Calculated properties

bare TiN(100) slab, MoCl5 adsorbed on a full inhibitor layer of trimethoxy(phenyl)silane (bound by SiPh(OMe)3 → SiC8H11O2* + CH3O*; 1.1 per nm²), 1.78 nm² supercell | r2SCAN+rVV10 (remark: its electronic state is in doubt) | shortest adsorbate–surface Cl–Ti distance (Cl of the adsorbate, Ti of the surface): 2.43 Å | precursor Mo height relative to the top of the undisturbed layer (highest heavy atom): -1.8 Å | Bader net charge of the adsorbate: -1.63 e
bare Ru(0001), reaction [C6H5N]H* + Ta(NMe2)5 → [C6H5N]Ta(NMe2)4* + HNMe2 (Ta(NMe2)5 = pentakis(dimethylamido)tantalum) at a full inhibitor layer of aniline (bound by aniline → C6H6N* + ½ H2; 1.9 per nm²), less one molecule per cell,, 1.57 nm² cell, gas at 10 Pa | transition-state theory on rev-vdW-DF2//r2SCAN+rVV10 (remark: not checked against measurements; with estimated vibrations) | log10 of the rate constant from the adsorbed state in s⁻¹ at 250 °C: -0.7
reaction Rh(cod)(Cp)* → Rh(cod)* + (Cp)* on Rh(111) precovered with 5.1 O per nm², 1.57 nm² cell, cod: 1,5-cyclooctadiene | optB88-vdW//rev-vdW-DF2 (remark: the same calculation in rev-vdW-DF2 missed its lab check on clean surfaces' barriers; any barrier to entering the layer is left out; the saddle is mainly another motion than the bond's breaking) | transition-state energy referenced to the vapor-phase reactant: -1.05 eV
B-Ta2O5 in C2/c, Mg on Ta's site, in the growth that favours it most, with chemical potentials relative to the elements of -5.48 eV for Mg and -8.07 eV for Ta | r2SCAN with HSE06 band edges + a polaron self-interaction correction (remark: not checked against measurements) | formation energy at the VBM for charge state -2: 7.87 eV
hydrogenated amorphous silicon nitride (SiN:H) with 20% H (modelled as Si44N62H26), reaction Si-N + NH3 → Si-NH2 + H-N of one molecule with one Si-N bond, at one 1.79 Å bond picked for a low transition state and for a low product, with the attacked Si bonded to 1 H and 3 N, and the leaving N to 1 H and 2 Si at angles of 109° and 136° to the bond | PBE0-D3(BJ) on r2SCAN+rVV10 geometries (remark: barely checked against measurements; the glass is a bond-switching model; probably about 0.2 eV too low, to judge by coupled cluster on molecules; includes a lasting rearrangement of the glass) | transition-state energy relative to the gas-phase molecule and pristine glass: 0.09 eV
CCHCH2O(a) → CCHCHO(a) + H(a) on the Co(0001) facet | harmonic transition-state theory on rev-vdW-DF2 (remark: this method missed its lab check on barriers) | 200 °C forward rate constant, log10(k/s⁻¹): 6.9 | 300 °C forward rate constant, log10(k/s⁻¹): 8.1 | 400 °C forward rate constant, log10(k/s⁻¹): 8.9 | log10(k_rev/s⁻¹) at 300 °C, per site at unit coverages: 4.4
polar orthorhombic (Pca21) HfO2 with Y on 6.25% of the cation sites, compensating vacancies on 1.56% of the O sites and uncompensated vacancies on 1.56% of the O sites, stress-free, one quasi-random Hf30Y2O62 cell, uniform polarization reversal with oxygen crossing the cation planes, through Pbcm | r2SCAN meta-GGA (remark: the same calculation in r2SCAN+rVV10 missed its lab check; real films switch at far lower fields) | intrinsic coercive field from the maximum slope of the switching path, forward: 20.1 MV/cm | homogeneous-switching coercive field from the path's steepest slope, backward: 18.2 MV/cm
c-BN, complex of a substitutional O impurity at the N site and a N vacancy, ground-state configuration in each charge state | HSE06 hybrid DFT (remark: the pair may not be bound; not checked against measurements) | minimum principal component of the elastic dipole tensor, charge state +2, Fermi level at the valence band maximum (positive for expansion): -1.8 eV | elastic dipole tensor, middle principal component, q = +2, EF at VBM, positive if the defect expands the lattice: 0.5 eV | maximum eigenvalue of the elastic dipole tensor Pij for q = +2 and EF = E_VBM (positive = expansive): 1.0 eV
surface reaction WCl5(ads) + Zn(ads) → WCl4(ads) + ZnCl(ads) on W(110) | harmonic transition-state theory on rev-vdW-DF2 (remark: this method missed its lab check on barriers; only an estimate, as no saddle converged) | common logarithm of the rate constant of the forward reaction in s⁻¹ per site, at 200 °C and unit coverages: 11.9 | common logarithm of the rate constant of the forward reaction in s⁻¹ per site, at 300 °C and unit coverages: 12.0 | common logarithm of the rate constant of the forward reaction in s⁻¹ per site, at 400 °C and unit coverages: 12.0 | log10(k_rev/s⁻¹) at 300 °C, per site at unit coverages: 8.7
rutile GeO2 in P4_2/mnm, tetragonal, complex of a substitutional As impurity at the Ge site and interstitial H, charge 0, atom: O with 2 Ge at 1.82 to 1.84 Å and 1 As at 2.10 Å, 2.1 Å from the defect | HSE06 ΔSCF on r2SCAN geometries (remark: such values missed their lab check) | EB(O 1s) − EB(O 1s, perfect crystal): -0.86 eV
vacant O site near the interface of orthorhombic-phase Hf0.5Zr0.5O2(100) on amorphous SiO2, interface 1, depth 3.0 Å into a-SiO2, 2 silicon neighbors | HSE06 hybrid DFT (remark: one site in one model; shallow levels aren't counted) | most stable charge state for EF at the valence band maximum of orthorhombic Hf0.5Zr0.5O2: 2 e | q_stable at EF = E_CBM of orthorhombic Hf0.5Zr0.5O2: 0.00 e
bare molybdenum(110), bis(acetylacetonato)dioxomolybdenum adsorbed on a full inhibitor layer of acetylacetone (enol) (bound by Hacac → C5H7O2* + ½ H2; 3.3 per nm²), less one molecule per cell,, 1.54 nm² supercell | rev-vdW-DF2//r2SCAN+rVV10 (remark: not checked against measurements; the inhibitors move aside, over an unknown barrier) | adsorption energy of the intact molecule, negative when bound: -2.15 eV